Calculated properties

Formula, Case, Method, Remark, Mean phonon-defect scattering rate from the mass change alone (2 THz) [ns⁻¹], Mean phonon-defect scattering rate from the mass change alone (3 THz) [ns⁻¹], Mean phonon-defect scattering rate from the mass change alone (4 THz) [ns⁻¹], Mean phonon-defect scattering rate from the mass change alone (6 THz) [ns⁻¹], Mean phonon-defect scattering rate from the mass change alone (8 THz) [ns⁻¹], Mean phonon-defect scattering rate from the mass change alone (12 THz) [ns⁻¹]
4H-silicon carbide, "substitutional O on the C site (O_{C}), 4H phase, 1×10²⁰ cm⁻³ defects on C h sites, charge state +2, without free-carrier scattering", r2SCAN + T-matrix and Boltzmann transport, this method missed its lab check on dopants that give free carriers, 0.0014, 0.0073, 0.024, 0.13, 0.69, 0.82